Computed values

1. AlCdSbSe in R3m, -1.2% biaxial strain parallel to (0001): DFT (r2SCAN) mean atomic volume 28.6 Å3/atom
2. GeSi2Ti6 in P-62m: PET-OMat-S (machine-learned potential) mean atomic volume 16.0 Å3/atom